First-principles data

[rev-vdW-DF2//r²SCAN+rVV10] alpha-cristobalite SiO2 (101) surface, single silanol coverage 4.9 /nm², reaction O-WCl4* + H2S → O-WCl3(SH)* + HCl (co-reactant's ligand exchange; following O-H* + WCl5 → O-WCl4* + HCl; the grafted W is bonded to one O and one OH of the surface), 1.63 nm² cell (remark: r2SCAN+rVV10 missed its lab check on barriers; the saddle may be that of another motion): activation barrier (from the adsorbed state) = 0.75 eV, transition-state energy (relative to the separated reactants) = -0.08 eV, reverse barrier (from the adsorbed products) = 0.02 eV, overall barrier (largest rise from any state to a later one, desorption included) = 0.85 eV
[RPBE//r²SCAN+rVV10] (0001) surface of β-Si3N4 terminated by NH2 (6.0 nm⁻²) and NH (6.0 nm⁻²), etch step (*N)SnF3 + HF(g) → *NH + SnF4(g) (HF breaking the last Sn-N back bond; once the site has reacted with 2 HF; Sn in place of the reacting Si atom; the site also has a dative bond to *NH; the site also has a dative bond to *NH2), 1.50 nm² cell (remark: r2SCAN+rVV10 missed its lab check on barriers): activation barrier (from the adsorbed state) = 1.37 eV, overall barrier (largest rise from any state to a later one, desorption included) = 1.37 eV
[ωB97M-V//r²SCAN+rVV10] Ge(111) surface covered with adsorbed hydrogen, reaction GeH3SiH3(g) + H* → SiH3* + GeH4(g) (exchange with a surface group; the two bonds swap partners) at a surface Ge atom, 1.25 nm² cell (remark: not checked against measurements): activation barrier (from the adsorbed state) = 2.55 eV, transition-state energy (relative to the separated reactants) = 2.27 eV, reverse barrier (from the adsorbed products) = 2.76 eV, overall barrier (largest rise from any state to a later one, desorption included) = 2.55 eV
[HSE06-D3(BJ)//r²SCAN+rVV10] H-terminated Si0.5Ge0.5(100)-(2×1) with one H per dimer atom, etch step (*Ge)(*GeH)(*Si)Si(OH) + H2O(g) + H2O(g) → (*Ge)(*Si)Si(OH)2 + *GeH2 + H2O(g) (H2O breaking the Si-Ge dimer bond, with a second H2O as the proton's relay), at the Si that starts bonded to O at 1.66, Si at 2.36, Ge at 2.40 and Ge at 2.46 Å, whose 2.46 Å bond breaks, 1.22 nm² cell (remark: r2SCAN+rVV10 missed its lab check on barriers; one random arrangement of the alloy; the saddle may be that of another motion): activation barrier (from the adsorbed state) = 1.03 eV, transition-state energy (relative to the separated reactants) = 0.17 eV, reverse barrier (from the adsorbed products) = 1.31 eV
[RPBE//r²SCAN+rVV10] H-covered Si(111), reaction SiH3CH3(g) + H* → SiH2CH3* + H2(g) (exchange with a surface group; the two bonds swap partners) at a surface Si atom, 1.15 nm² cell (remark: not checked against measurements): activation barrier (from the adsorbed state) = 2.57 eV, transition-state energy (relative to the separated reactants) = 2.70 eV, reverse barrier (from the adsorbed products) = 2.56 eV, overall barrier (largest rise from any state to a later one, desorption included) = 2.70 eV